Simulation summary

Formula & Space group & System & Theory & Remark & Result \\
\hline
SiF4 on the silanol-free α-quartz SiO2(0001) surface terminated by Si–O–Si bridges & - & coverage 0.70 per nm², intact & r2SCAN+rVV10 & - & surface preparation energy (distortion to the adsorption geometry) 0.00 eV; ΔE_def of the adsorbate 0.00 eV; ΔE_int of the deformed adsorbate and slab -0.28 eV; nonlocal correlation contribution to the adsorption energy (dispersion) -0.16 eV; zero-point vibrational energy difference upon adsorption 0.01 eV; highest harmonic ν̃ of the adsorbate 1025 1/cm \\
amorphous oxide with a metal composition of In:Ga:Zn = 1:2:1 & - & Ga atom (neighbours O at 1.88, 1.89 and 1.91 Å; nearest metal Zn at 2.82 Å; 1.59 Å from the defect) with the most spin in its sphere at an O vacancy (charge +1; the missing O was bonded to 1 In and 2 Ga; nearest metals Ga at 1.6 Å, Ga at 2.8 Å, In at 2.8 Å, In at 2.9 Å and Zn at 3.2 Å) & HSE06 on r2SCAN geometries & a learned potential made the glass; this form is never the stable one in HSE06 & s-like net spin within the atom's PAW radius 0.170 electrons; p-orbital spin population in the atom's PAW sphere 0.129 electrons; atomic d spin population ρ_d within the PAW radius 0.001 electrons \\
thermal ALD of Al3Sc on Al/Sc-terminated Al3Sc(111) from Sc(N(CH3)2)3, then AlH(CH3)2 & - & doses: 10 Pa for 2 s then 100 Pa for 10 s, with 5 s purges & a mean-field microkinetic model on r2SCAN+rVV10//rev-vdW-DF2 (worse than guessing on published processes) & this model missed its lab check; growth from the precursor alone may be false; the model has no sink for the precursor's carbon, so any that stays limits growth; saturation is unsure, as dense layers rebuild the surface; the cycles deposit an excess of the co-reactant's metal, with solid C favoured; the co-reactant alone keeps depositing its own metal & net Al atom uptake per ALD cycle at 300 °C 3600 atoms/nm²; net Sc atom uptake per ALD cycle at 300 °C 0.00 atoms/nm²; net Al atom uptake per ALD cycle at 400 °C 210000 atoms/nm²; net Sc atom uptake per ALD cycle at 400 °C 0.00 atoms/nm² \\
gas-phase dissociative ionization e⁻ + HfCp2(NH2)2 → HfCp2(NH2)⁺ + NH2 + 2 e⁻ & - & - & B2GP-PLYP-D3(BJ)//ωB97X-D3(BJ) & not checked against measurements & E_th (thermochemical, 0 K) 9.01 eV \\
H3O⁺-mediated Si–N bond hydrolysis in Si(OH)3–NHCH3 (SiCN cluster model) in aqueous solution & - & 3 further explicit waters, etchant at 1 mol/L, associative path & ωB97M-V/C-PCM//B3LYP-D4 & this method missed its lab check; ωB97M-V's Si-N barriers are far below those from measured etch rates & Δ‡G at 25 °C (greatest increase from the reactants or any preceding local minimum) 41.2 kJ/mol; log₁₀(k_TST/s⁻¹) per bond (25 °C, [etchant] = 1 M) 5.6 \\
clean Cu(111) & - & reaction [C4H10O3P]* + Ru(dmbd)(CO)3 → [C4H10O3P]Ru(dmbd)(CO)2* + CO (Ru(dmbd)(CO)3 = tricarbonyl(2,3-dimethylbutadiene)ruthenium) at a full inhibitor layer of butylphosphonic acid (bound by BuPO3H2 → PC4H10O3* + ½ H2; 5.4 per nm²), 1.48 nm² cell, gas at 10 Pa & transition-state theory on r2SCAN+rVV10 & not checked against measurements; from a constrained structure, not a true saddle; with estimated vibrations & lg(A/s⁻¹) for the forward reaction of the adsorbed reactant, T = 250 °C 11.1; log10(k/s⁻¹) from the adsorbed state at 250 °C -45.6 \\
hydroxylated anatase TiO2(001) slab with 4.7 terminally bound OH per nm² of surface & - & N atom (in C11H24HfN3; bonded to H, 2 C and Hf) of reacted HfCp(NMe2)3 (turned into C11H24HfN3 (with H from the slab, on O)), coverage 0.78 per nm² & r2SCAN+rVV10 & the real surface's full reconstruction is left out; other products may be lower & length of the N–H bond 1.02 Å; length of the N–C bond 1.48 Å; length of the N–Hf bond 2.45 Å; z − z(top heavy atom of the adsorbate-free surface) 2.0 Å \\
thermal ALD Mo on Mo(110), pulse sequence MoO2Br2 → O2 → CH3OH & - & doses: 10 Pa for 2 s then 100 Pa for 10 s then 100 Pa for 10 s, with 5 s purges & a mean-field microkinetic model on r2SCAN+rVV10//rev-vdW-DF2 (worse than guessing on published processes) & this model missed its lab check; saturation is unsure, as dense layers rebuild the surface; no growth of Mo, with solid MoO2 favoured; that may be false, as this functional puts deposition too far uphill & net Mo atom uptake per ALD cycle at 100 °C 0.00 atoms/nm²; net Mo atom uptake per ALD cycle at 200 °C 0.00 atoms/nm²; net Mo atom uptake per ALD cycle at 300 °C 0.00 atoms/nm²; net Mo atom uptake per ALD cycle at 400 °C 0.00 atoms/nm² \\
Ga-doped rocksalt Al0.67Sc0.33N with 8.33% of the cation sites substituted & - & stress-free, one quasi-random Al28Sc16Ga4N48 cell & HSE06 on r2SCAN+rVV10 geometries & not checked against measurements & VBM position with the wurtzite VBM as zero, anion-aligned 1.06 eV; ΔE_c relative to wurtzite (anion-aligned) -0.90 eV \\
N2(ads) → 2 N(ads) on Ru(10-11) & - & - & harmonic transition-state theory on RPBE//rev-vdW-DF2 & - & log₁₀ of the forward rate constant k_f (s⁻¹) at 200 °C 4.2; log₁₀ of the forward rate constant k_f (s⁻¹) at 300 °C 5.8; log₁₀ of the forward rate constant k_f (s⁻¹) at 400 °C 6.9; log10 of the reverse rate constant in s⁻¹ at 300 °C, per site at unit coverages -6.3; base-10 logarithm of the reactive sticking coefficient at 300 °C -10.3 \\
CrB-type yttrium monosilicide & Cmcm, no. 63 & r2SCAN structure, axes c < a < b & PBEsol + Boltzmann transport with a constant mean free path & the same calculation in r2SCAN missed its lab check; so anisotropic that a polycrystal's value can lie far from the mean & ordinary R_H at 295 K (H ∥ a, low-field limit, negative if electron-like) 0.284 ×10⁻¹⁰ m³/C; normal Hall coefficient at 295 K (low field along b, negative for n-type conduction) 1.88 ×10⁻¹⁰ m³/C; ordinary part of the weak-field Hall coefficient at 295 K for H//c (R_H < 0 if electron-like) -0.290 ×10⁻¹⁰ m³/C; ordinary R_H at 295 K (low-field limit, directional average, negative if electron-like) 0.626 ×10⁻¹⁰ m³/C \\
Si0.5Ge0.5(100)-(2×1), with one Cl on each dimer atom & - & etch step (*GeCl)(*Si)2SiCl + HCl(g) → (*Si)2SiCl2 + *GeHCl (HCl breaking the Si-Ge dimer bond), at the Si that starts bonded to Cl at 2.05, Si at 2.34, Si at 2.36 and Ge at 2.47 Å, whose 2.47 Å bond breaks, 1.22 nm² cell & r2SCAN+rVV10 & not checked against measurements; one random arrangement of the alloy & ΔE_ads prior to reaction (< 0 when bound) -0.17 eV; reaction energy ΔE_r (product relative to isolated reactants) -0.11 eV \\